Calculated properties

Q: What does HSE06 hybrid DFT give for Ca on the Sr site in CrB-type strontium monogermanide (space group Cmcm, #63) (1 in 16)?
A: The density of electronic states g(E) within roughly 0.4 eV on either side of the Fermi level is 0.287 states/eV per atom.

Q: What does DFT (PBEsol) give for Mg9Si5 (space group P63/m)?
A: The formation energy from the elements is -0.13 eV per atom.